r2SCAN meta-GGA run on tetragonal Zr2AgAl (No. 123) finished: lattice constant a = 3.059 Å, lattice constant c = 8.278 Å
r2SCAN+D3(BJ)-ATM run on rhombohedral FrRuF6 (No. 166), neutral point defect v_F, 24-atom cell, from the pure elements finished: formation energy = 3.9 eV
DFT (PBEsol) run on rhombohedral Sc4RhCo2Zn (No. 166), point defect Ir_Co, 12.5% Ir finished: density of states within about 0.4 eV of the Fermi level = 0.571 states/eV per atom, net spin moment of the cell = 0.000 μB, largest spin moment on one atom = 0.000 μB
r2SCAN+D3(BJ)-ATM run on monoclinic In5GaAl2As8 (No. 6), neutral point defect v_Al (site 1 of 2), 32-atom cell, from the pure elements (remark: doubtful: it includes the strain energy of another functional's geometry) finished: formation energy = 4.2 eV